Rh2Pt3 intermetallic in I4/mmm, No. 139, (0 0 1) face, 9.7 Å film; r²SCAN; surface energy: 1.9 J/m²